Simulation summary

delta′-NbN (space group P63/mmc) | WC | density of states within about 0.2 eV of the Fermi level: 0.316 states/eV per atom
BC8 germanium | PBE | density of states within about 0.2 eV of the Fermi level: 0.202 states/eV per atom
Cu4Hf3As2 (space group No. 189) | WC | density of states within about 0.2 eV of the Fermi level: 0.378 states/eV per atom
Ni3Ag3Sn2 (space group Pm) | PBE | density of states within about 0.2 eV of the Fermi level: 0.511 states/eV per atom
TaTiSi2 (space group R-3m), -3% biaxial strain in the (0001) plane, other dimensions held | PBEsol | density of states within about 0.2 eV of the Fermi level: 0.542 states/eV per atom | mean Fermi velocity: 4.275 10⁵ m/s | energy relative to the unstrained cell: 29.56 meV/atom | mean in-plane stress, positive in tension: -10.03 GPa
VCa3CAs2 (space group No. 187) | PBEsol | density of states within about 0.2 eV of the Fermi level: 0.559 states/eV per atom | spin polarisation near the Fermi level: 22.56 % | largest spin moment on one atom: 2.173 μB
VHfGe2 (space group No. 166), at the lattice parameters of HfTiGe2 | LDA (VWN) | density of states within about 0.2 eV of the Fermi level: 0.804 states/eV per atom | mean Fermi velocity: 2.432 10⁵ m/s | spin polarisation near the Fermi level: 27.85 % | largest spin moment on one atom: 0.600 μB
CaAl2 (space group I4/mmm), on the lattice of CaCd2 | PBE (remark: doubtful) | density of states within about 0.2 eV of the Fermi level: 0.450 states/eV per atom
AlGaNAs (space group No. 25) | PBE | density of states within about 0.2 eV of the Fermi level: 0.151 states/eV per atom | mean Fermi velocity: 4.595 10⁵ m/s
NiCoFe2 (space group No. 225), 12 GPa | vdW-DF-cx | density of states within about 0.2 eV of the Fermi level: 1.461 states/eV per atom | mean Fermi velocity: 1.979 10⁵ m/s | spin polarisation near the Fermi level: -79.28 % | largest spin moment on one atom: 2.579 μB
Ni6FeMn (space group No. 225) | r2SCAN | density of states within about 0.2 eV of the Fermi level: 0.470 states/eV per atom | spin polarisation near the Fermi level: -42.63 % | largest spin moment on one atom: 3.556 μB
MoWSiN (space group No. 25), uniaxial strain ∥ [010]: +3% | r2SCAN | density of states within about 0.2 eV of the Fermi level: 0.396 states/eV per atom | mean Fermi velocity: 3.956 10⁵ m/s
NiPtGeSi (space group No. 6), uniaxial strain ∥ [010]: +0.75% | LDA | density of states within about 0.2 eV of the Fermi level: 0.322 states/eV per atom
rock-salt carborundum | PBE | density of states within about 0.2 eV of the Fermi level: 0.135 states/eV per atom
ZnSnTe2 (space group No. 166) | PBE | density of states within about 0.2 eV of the Fermi level: 0.321 states/eV per atom | mean Fermi velocity: 7.700 10⁵ m/s
VZr3CN3 (space group No. 38) | PBE | density of states within about 0.2 eV of the Fermi level: 0.394 states/eV per atom | spin polarisation near the Fermi level: 11.13 % | largest spin moment on one atom: 0.801 μB